r2SCAN meta-GGA gives rhombohedral PtAu11Sn12Sb12 in R3, no. 146 a density of states within about 0.4 eV of the Fermi level of 0.454 states/eV per atom.
r2SCAN meta-GGA gives Pb_Li in cation-ordered rock-salt Li3NbO4 (sublattice concentration 1/12) a mean distance from the doped site to its 6 nearest neighbours of 2.439 Å and a change in volume per atom of 11.58 %.
DFT (PBEsol) gives orthorhombic RbScGaF7 in Amm2, no. 38 a shear modulus (Hill average) of 35.22 GPa, a Young's modulus (Hill average) of 93.16 GPa, a highest zone-centre vibration of the computed cell of 545.8 cm⁻¹, a Poisson's ratio (Hill average) of 0.322, a longitudinal speed of sound in a polycrystal of 5.712 km/s and a transverse speed of sound in a polycrystal of 2.925 km/s.
HSE06+D3(BJ) predicts that neutral Vac_Se (next to 1 Mo and 2 V) in monoclinic Mo3VS6Se2 in Pm, no. 6 (supercell size: 24 atoms, reference: pure elements) (remark: doubtful: it includes the strain energy of another functional's geometry) has a defect formation energy of 2.45 eV.
DFT (PBEsol) predicts that Pd4CoCu3O8 in R-3m has a density of states within about 0.4 eV of the Fermi level of 0.726 states/eV per atom, a spin polarisation near the Fermi level of -2.61 % and a largest spin moment on one atom of 0.185 μB.
HSE06 hybrid DFT gives neutral V_I (site 1 of 6) in monoclinic ordered In0.5Al0.5I2 in P21/m, no. 11 (supercell size: 24 atoms, reference: pure elements) (remark: doubtful: it includes the strain energy of another functional's geometry) a defect formation energy of 2.41 eV.
DFT (PBEsol) predicts that O_S in rhombohedral RhBiS2 in R-3m, no. 166 (sublattice concentration 1/14) has a density of states within about 0.4 eV of the Fermi level of 0.259 states/eV per atom.
SCAN+rVV10 predicts that hexagonal Li2Ba2PSb in P-6m2, no. 187 (remark: doubtful: it includes the strain energy of another functional's geometry) has an energy of formation of -1.07 eV per atom.